DFT-PBEsol predicts that Sc diffusion along the (112̄1)[11̄00] symmetric tilt grain boundary in hcp Ru (remark: the same calculation in r2SCAN missed its lab check) has an energy change on segregation from the lowest-energy site in bulk Ru (negative if energetically favourable) of -0.61 eV.